[HSE06 ΔSCF on r2SCAN+rVV10 geometries] amorphous InGaZnO4 surface with OH at an areal density of 6.9 nm⁻², surface Ga atom (bonded to 4 O, and to O of the adsorbate; 2.4 Å below the adsorbate-free surface's top heavy atom) beside reacted hexafluoroacetylacetone (enol) (split into C5HF6O2 (on Ga) and H (on O)), surface coverage 0.86 nm⁻² (remark: its lab check passed, but had no case like this; one small patch, and a learned potential made the glass; the surface is metastable, as it has a lower form; its calibration, in a metal, may not carry over; other products may be lower): gallium 2p3/2 ionisation energy referred to the adsorbate-free surface's vacuum level after calibration against a single measured line = 1122.52 eV